First-principles data

ZrCp(NMe2)3 adsorbed on amorphous Al2O3 with 7.2 OH per nm², associative (non-dissociative) adsorption at 0.45 nm⁻²
functional: r2SCAN+rVV10
remark: one small patch, and a learned potential made the glass; the surface is metastable, as it has a lower form; at best metastable, as a reacted form is lower in r2SCAN+rVV10; a bond of the surface opens
d_min(N_ads-Al_surf): 1.98 Å
d_min(H···N) for O-H···N hydrogen bonds donated by the surface: 1.90 Å
largest change in Zr-N bond length on adsorption: 0.297 Å
largest change in Zr-C bond length on adsorption: -0.063 Å
largest change in C-N bond length on adsorption: 0.036 Å